| Formula | Space group | System | Functional | Remark | Maximum zone-center phonon frequency (no LO-TO splitting) [cm-1] |
|---|---|---|---|---|---|
| H6LiMg2NaPd2 | P-3m1 | - | PET-OMat-S (machine-learned potential) | without LO-TO splitting | 1874 |
| MoS2 | - | sheet, -1.2% biaxial strain in its plane | DFT-LDA | without LO-TO splitting | 483 |